Calculated properties

| compound | system | method | remark | result |
|---|---|---|---|---|
| beta-trisilicon tetranitride | P_Si-Ti_Si associate, in its lowest form at each charge | HSE06 | the supercell may bias an open shell's anisotropy; not checked against measurements | transition level above the valence band top at a hydrostatic volume change of -1.5% (0/-2) 4.455 eV; transition level above the valence band top at a hydrostatic volume change of +1.5% (0/-2) 4.323 eV; transition level above the valence band top at -2% biaxial strain in the (001) plane (0/-2) 4.642 eV; transition level above the valence band top at +2% biaxial strain in the (001) plane (0/-2) 4.084 eV; transition level above the valence band top at -1% strain under uniaxial stress along [100] in the most favourable orientation (0/-2) 4.425 eV; transition level above the valence band top at +1% strain under uniaxial stress along [100] in the most favourable orientation (0/-2) 4.320 eV |
| monoclinic zirconium oxide | Y_Zr-V_O associate, in its lowest form at each charge | HSE06 | the supercell may bias an open shell's anisotropy; its two charges lie on unlike sites or axes; not checked against measurements | transition level above the valence band top at a hydrostatic volume change of -1.5% (+1/0) 3.878 eV; transition level above the valence band top at a hydrostatic volume change of +1.5% (+1/0) 3.910 eV; transition level above the valence band top at -2% biaxial strain in the (001) plane (+1/0) 3.958 eV; transition level above the valence band top at +2% biaxial strain in the (001) plane (+1/0) 3.894 eV; transition level above the valence band top at -1% strain under uniaxial stress along [100] (+1/0) 3.914 eV; transition level above the valence band top at +1% strain under uniaxial stress along [100] (+1/0) 3.864 eV |